Computed values

## Si(110) with H beyond one per top Si atom, the excess being 9.6 per nm², recoil ejection of H from the surface, T = 0 K, cell area A = 1.25 nm², outward recoil ⊥ surface, outermost H bound to 1 surface Si
r²SCAN results
remark: Bader's method divides the host's own bonds unreliably
mean Bader charge of the Si bonded to it (before the kick): 1.24 e